Calculated properties

[r²SCAN+rVV10] one CH4 molecule on free-standing monolayer h-BN with a 16-atom hole (four rings, fused as in pyrene) whose 10 rim atoms each carry one H, the relaxed defect's two sides differ, and one is called the upper, in its physisorption well on the way in from above: largest displacement of an atom of the sheet = 0.37 Å, net spin moment = 0.00 μB